DFT results

ferroelectric orthorhombic hafnium(IV) oxide, under uniaxial strain of -0.75% in the [001] direction
functional: hybrid DFT (HSE06)
calculated minimum direct band gap: 6.370 eV
harmonic average of the effective mass of holes over crystal directions: 1.854 m_e
strain energy per atom: 0.713 meV/atom
axial stress under uniaxial loading (tensile positive): -2.711 GPa
experiment: unstrained HfO2 (phase not stated): smallest direct gap 5.9 eV

ordered Mg0.25Cd0.25Zn0.25Hg0.25Te (Pmm2)
functional: DFT-PBEsol
calculated minimum direct band gap: 0.603 eV

Ca3HfGeO7 (I4mm), on the lattice of Sr3HfGeO7
functional: DFT (r2SCAN)
calculated minimum direct band gap: 3.302 eV

cassiterite (tin(IV) oxide), +1.6% strain along the [110] axis, no transverse cell relaxation
functional: DFT (r2SCAN)
calculated minimum direct band gap: 1.612 eV
experiment: unstrained SnO2 (rutile, P42/mnm): band gap 3.5 eV